DFT results

Na2TaNbO6 (R3), -1% (0001) biaxial strain by DFT-r2SCAN => E_strained − E_unstrained 2.151 meV per atom, direction-averaged in-plane stress σip (positive for tension) -2.870 GPa
α-LiH2N (I-4), -3% (110) biaxial strain by DFT-PBEsol => E_strained − E_unstrained 2.818 meV per atom, direction-averaged in-plane stress σip (positive for tension) -2.014 GPa
Co3Pt2Cu3 (P4mm), -1% (001) biaxial strain by EAM (force field) => E_strained − E_unstrained 1.003 meV per atom, direction-averaged in-plane stress σip (positive for tension) -1.398 GPa
Ruddlesden-Popper Sr2SnO4 (I4/mmm), +2% biaxial strain in the (100) plane, other dimensions held by PET-OMAD-S (machine-learned potential) => E_strained − E_unstrained 10.57 meV per atom, direction-averaged in-plane stress σip (positive for tension) 5.439 GPa
HfTi3N4 (C2/m), biaxially strained by -3% in the (100) plane, cell otherwise fixed by GFN1-xTB (tight binding) => E_strained − E_unstrained 29.08 meV per atom, direction-averaged in-plane stress σip (positive for tension) -18.63 GPa
Ti2Ta2NbVC6 (Amm2), under uniaxial strain of -4.5% in the [001] direction by CHGNet 0.3.0 (machine-learned potential) => E_strained − E_unstrained 21.15 meV per atom, uniaxial stress σ (positive in tension) -16.13 GPa
AlN (P6_3/mmc), +1.5% axial strain along [11-20] at fixed cross-section by PET-MAD-S 1.6 (machine-learned potential) => E_strained − E_unstrained 3.337 meV per atom, uniaxial stress σ (positive in tension) 8.230 GPa
InAlN2 (P3m1), under uniaxial strain of +3% in the [0001] direction by DFT-PBE => E_strained − E_unstrained 9.948 meV per atom, uniaxial stress σ (positive in tension) 8.288 GPa
SnWO5 (Pm), -0.5% (001) biaxial strain by PET-OMat-S (machine-learned potential) => E_strained − E_unstrained 0.820 meV per atom, direction-averaged in-plane stress σip (positive for tension) -1.895 GPa
LiBiO2 (P4mm), +3% (100) biaxial strain by PBE+D3(BJ) (remark: doubtful: the cell's symmetry or starting geometry may have kept it from a lower structure) => E_strained − E_unstrained 0.312 meV per atom, direction-averaged in-plane stress σip (positive for tension) 0.271 GPa
Ga3AsSb2 (I-4m2), -3% (001) biaxial strain by PET-OMat-S+D3(BJ) (machine-learned potential) => E_strained − E_unstrained 13.76 meV per atom, direction-averaged in-plane stress σip (positive for tension) -2.814 GPa
Co2GeSi (P2_1), under uniaxial strain of +2.4% in the [001] direction by PET-MAD-S 1.6+D3(BJ) (machine-learned potential) => E_strained − E_unstrained 4.655 meV per atom, uniaxial stress σ (positive in tension) 5.357 GPa
BiSbTe3, sheet, -3% biaxial strain in its plane by DFT-PBEsol => E_strained − E_unstrained 14.90 meV per atom, average in-plane stress σ2D (+ tensile, − compressive) -2.542 N/m
In5P2As3 (R3m), +1.5% (11-20) biaxial strain by DFT-PBEsol => E_strained − E_unstrained 4.225 meV per atom, direction-averaged in-plane stress σip (positive for tension) 1.670 GPa
HfZrCN (P2/m), -1.5% axial strain along [001] at fixed cross-section by MACE-MPA-0 (machine-learned potential) => E_strained − E_unstrained 4.506 meV per atom, uniaxial stress σ (positive in tension) -7.943 GPa
Mg3ZnO4 (Pm-3m), +1.6% (001) biaxial strain by DFT-PBE => E_strained − E_unstrained 3.829 meV per atom, direction-averaged in-plane stress σip (positive for tension) 4.032 GPa